Simulation summary

Task: estimate the r2SCAN+rVV10 result for Cd3Zn2TeSe4 (space group Imm2).
Answer: shortest Zn–Se distance 2.44 Å, shortest Cd–Se distance 2.64 Å and shortest Cd–Te distance 2.77 Å

Task: estimate the r²SCAN result for Tb(OH)2Cl (space group #11).
Answer: shortest O–H distance 0.97 Å, shortest Tb–O distance 2.34 Å and shortest H–Cl distance 2.48 Å